When Cu2HgGeTe4 (I-42m) is measured, a = 6.114, c = 11.928 Å (stannite, 300 K). Within PBEsol, stannite-type Cu₂HgGeTe₄ is found to have a unit-cell edge length a of 6.133 angstrom and a unit-cell parameter c of 11.90 angstrom.